{"formula": "freestanding (101)-oriented ZrO2 thin film 8 cation layers thick, cut from the ferroelectric orthorhombic Pca2_1 phase", "case": "polar direction c, 37 Å² surface cell with 2 H⁺ attached to the negative face and 2 OH⁻ to the positive face", "xc": "r2SCAN+rVV10", "remark": "not checked against measurements; it may have no barrier to the lower form; only metastable", "mean cation–O bond length for 3-coordinate O on the positively polarized surface [Å]": 2.15, "average Bader charge of O_3c on the P+ surface [e]": -1.33, "avg. OH–cation bond length (OH bound to 1 cation, positive polar face) [Å]": 1.97, "mean Bader charge on OH bonded to 1 cation at the positive polar face [e]": -0.68, "average bond length of OH coordinated to 2 cations on the positively polarized surface [Å]": 2.22, "average Bader charge of OH coordinated to 2 cations on the positively polarized surface [e]": -0.72}
{"formula": "freestanding (011)-oriented HfO2 thin film 8 cation layers thick, cut from the ferroelectric orthorhombic Pca2_1 phase", "case": "top and bottom surfaces each with 4 adsorbed H2O per 37 Å² cell, polar direction c", "xc": "r2SCAN+rVV10", "remark": "not checked against measurements", "mean cation–O bond length for 3-coordinate O on the positively polarized surface [Å]": 2.08, "average Bader charge of O_3c on the P+ surface [e]": -1.30, "avg. OH–cation bond length (OH bound to 1 cation, positive polar face) [Å]": 2.11, "mean Bader charge on OH bonded to 1 cation at the positive polar face [e]": -0.70, "average bond length of OH coordinated to 2 cations on the positively polarized surface [Å]": 2.17, "average Bader charge of OH coordinated to 2 cations on the positively polarized surface [e]": -0.71}
{"formula": "freestanding (011)-oriented Hf0.5Zr0.5O2 thin film 8 cation layers thick, cut from the ferroelectric orthorhombic Pca2_1 phase", "case": "polar c axis, layer-by-layer Hf/Zr ordering, 4 adsorbed H2O per face per 37 Å² surface unit cell", "xc": "r2SCAN+rVV10", "remark": "not checked against measurements", "mean cation–O bond length for 3-coordinate O on the positively polarized surface [Å]": 2.08, "average Bader charge of O_3c on the P+ surface [e]": -1.31, "avg. OH–cation bond length (OH bound to 1 cation, positive polar face) [Å]": 2.11, "mean Bader charge on OH bonded to 1 cation at the positive polar face [e]": -0.69, "average bond length of OH coordinated to 2 cations on the positively polarized surface [Å]": 2.17, "average Bader charge of OH coordinated to 2 cations on the positively polarized surface [e]": -0.71}